DFT results

* La₂CoPtN (P4/mmm): r2SCAN permittivity at 633 nm (ε1) 0.12, permittivity at 633 nm (ε2) 17
* MgPd₂Zn₃ (C2/c): r2SCAN permittivity at 633 nm (ε1) -11, permittivity at 633 nm (ε2) 12
* Hf₂Fe₃Pt (P6₃/mmc): r2SCAN permittivity at 633 nm (ε1) -0.97, permittivity at 633 nm (ε2) 24
* Y₄Bi₂AsSe (P2/m): r²SCAN+rVV10 permittivity at 633 nm (ε1) 8.1, permittivity at 633 nm (ε2) 8.8
* Ca₅Mg₆ (C2/m): r2SCAN permittivity at 633 nm (ε1) -13, permittivity at 633 nm (ε2) 8.0
* LaNiIn (Pnma): r2SCAN permittivity at 633 nm (ε1) 2.9, permittivity at 633 nm (ε2) 22
* Ti₄GaPN₂ (P-6m2): r2SCAN permittivity at 633 nm (ε1) 5.5, permittivity at 633 nm (ε2) 23
* MgIn3Ga2 (C2/m): r2SCAN permittivity at 633 nm (ε1) -35, permittivity at 633 nm (ε2) 28
* Y2IrCu2 (C2/m): r2SCAN permittivity at 633 nm (ε1) -2.7, permittivity at 633 nm (ε2) 19
* Ce₃B₂N₄ (Immm): r2SCAN permittivity at 633 nm (ε1) 7.0, permittivity at 633 nm (ε2) 8.0
* ScAu (Pnma): r2SCAN permittivity at 633 nm (ε1) -2.8, permittivity at 633 nm (ε2) 15
* Zr₃RhC (Cmcm): r2SCAN permittivity at 633 nm (ε1) -0.86, permittivity at 633 nm (ε2) 19
* Sr₃Pt₃Ga₈ (C2/m): r2SCAN permittivity at 633 nm (ε1) -4.4, permittivity at 633 nm (ε2) 24
* Ag₃Pd₃Se₈ (R-3m): r2SCAN permittivity at 633 nm (ε1) 1.7, permittivity at 633 nm (ε2) 17
* MoRhPt₂ (Pmm2): r2SCAN permittivity at 633 nm (ε1) -4.6, permittivity at 633 nm (ε2) 47
* Sr₂Pt₃Ga₄Ge (P-4m2): r2SCAN permittivity at 633 nm (ε1) -9.3, permittivity at 633 nm (ε2) 19
* Nb₄Zn₅ (I4/mmm): r2SCAN permittivity at 633 nm (ε1) 4.9, permittivity at 633 nm (ε2) 19
* Y₅RuCu₄ (P4/mmm): r2SCAN permittivity at 633 nm (ε1) -3.0, permittivity at 633 nm (ε2) 12
* ZrPt₆In (P4/mmm): r2SCAN permittivity at 633 nm (ε1) 4.2, permittivity at 633 nm (ε2) 33
* LaYRh₂In₄ (Amm2): r2SCAN permittivity at 633 nm (ε1) 3.0, permittivity at 633 nm (ε2) 19
* PtCu₅Au₂ (I4/mmm): r2SCAN permittivity at 633 nm (ε1) -11, permittivity at 633 nm (ε2) 14
* Mg₁₄AlSb (P-6m2): r2SCAN permittivity at 633 nm (ε1) -32, permittivity at 633 nm (ε2) 19
* stannite-type Cu₂CdSnSe₄: r2SCAN permittivity at 633 nm (ε1) 6.1, permittivity at 633 nm (ε2) 4.6
* ScPt₉Sb₂ (P4/mmm): r2SCAN permittivity at 633 nm (ε1) 15, permittivity at 633 nm (ε2) 29
* Mg6Rh2Pd (P-3m1): r2SCAN permittivity at 633 nm (ε1) -7.0, permittivity at 633 nm (ε2) 12
* D022 TaNi₃ (I4/mmm): r2SCAN permittivity at 633 nm (ε1) 19, permittivity at 633 nm (ε2) 27
* LaRh₂Ge₂ (P4/nmm): r2SCAN permittivity at 633 nm (ε1) -1.7, permittivity at 633 nm (ε2) 12
* Yb₂CdSb₂ (Cmc2₁): r²SCAN+rVV10 permittivity at 633 nm (ε1) 13, permittivity at 633 nm (ε2) 5.5
* ScPtAs (P-62m): r2SCAN permittivity at 633 nm (ε1) 11, permittivity at 633 nm (ε2) 19
* MgHfZn₁₇ (R3m): r2SCAN permittivity at 633 nm (ε1) -1.6, permittivity at 633 nm (ε2) 36
* La3CuAu2 (Cmmm): r2SCAN permittivity at 633 nm (ε1) -3.1, permittivity at 633 nm (ε2) 17
* Zr₂VPd (P4/mmm): r2SCAN permittivity at 633 nm (ε1) -0.01, permittivity at 633 nm (ε2) 24